{"compound": "monoclinic BiY6As2Te3", "space_group": "C2/m", "method": "r²SCAN+rVV10", "Te-5p N(E_F) per eV per Te atom": 0.067}
{"compound": "monoclinic Ni2CoCe2", "space_group": "C2/m", "method": "r2SCAN", "Ce-5d N(E_F) per eV per Ce atom": 0.39, "Ce-4f N(E_F) per eV per Ce atom": 0.89, "Co-3d N(E_F) per eV per Co atom": 0.35, "Ni-3d N(E_F) per eV per Ni atom": 0.38}
{"compound": "cubic Pd4SrBa", "space_group": "F-43m", "method": "r2SCAN", "Ba-5d N(E_F) per eV per Ba atom": 0.27, "Sr-4d N(E_F) per eV per Sr atom": 0.16, "Pd-4d N(E_F) per eV per Pd atom": 0.12}
{"compound": "La3RuC4", "space_group": "C2/m", "method": "r2SCAN", "La-5d N(E_F) per eV per La atom": 0.57, "La-4f N(E_F) per eV per La atom": 0.092, "Ru-4d N(E_F) per eV per Ru atom": 0.41, "C-2p N(E_F) per eV per C atom": 0.20}